Simulation summary

Formula & Symmetry & System & Functional & Electronic density of states near the Fermi level (within about 0.4 eV) [states/eV per atom] \\
\hline
zirconium vanadium carbide (Zr$_{3}$V$_{3}$C) & Fd$\bar{3}$m & B$_{C}$ center, substitution level 1/4 & r2SCAN & 1.294 \\
intermetallic Ba$_{8}$AuAg$_{3}$ & R$\bar{3}$m & - & r2SCAN+SOC & 1.032 \\
lanthanum bismuth selenide (La$_{3}$BiSe$_{2}$) & P$\bar{3}$m1 & S$_{Se}$ center, substitution level 1/8 & WC & 0.510 \\
intermetallic Ir$_{3}$Sn$_{7}$ & Im$\bar{3}$m & Fe$_{Ir}$ center, substitution level 1/12 & r2SCAN & 0.230 \\